DFT results

formula, space group, functional, result, expt.
LiMn2HS2, I-4m2, r2SCAN, max. atomic moment 3.67 μ_B; μ_0M 0.00 T; ferromagnetic stabilization energy relative to the lowest competing magnetic order -395 meV per magnetic atom, -
PdTiTeO6, P312, r2SCAN, net spin moment 0.0 μ_B/atom, -
KTlAg2S2, Pm, DD-r²SCANH with spin-orbit coupling, calculated bandgap 2.0 eV, -
YPtAl, P2_13, r2SCAN, formation energy from the elements -1.1 eV per atom, -
TaBS, R3m, r²SCAN+rVV10, net spin moment 0.0 μ_B/atom, -
ZrC, P63/mmc, PBE, modulus of rigidity (G) 133 GPa; Young's modulus (Y) 333 GPa, "ZrC (Fm-3m): Young's modulus = 402 GPa (before irradiation); ZrC (cubic, Fm-3m): shear modulus = 170 GPa (polycrystal, 293 K)"
EuSO4, R3m, r²SCAN+rVV10, volume per atom 13 Å³ per atom, -
Cs2Ba2V3F12, P-3m1, r²SCAN+U, net spin moment 0.0 μ_B/atom, -